Compound & Case & Functional & Net spin on all the Mg atoms [electrons] & Net spin on all the O atoms [electrons] & Net spin on all the V atoms [electrons] \\
\hline
rock salt MgO & substitutional vanadium on the Mg site, charge +2, spin 1/2, about D4h symmetry & r²SCAN on HSE06 geometries & 0.01 & 0.03 & 0.96 \\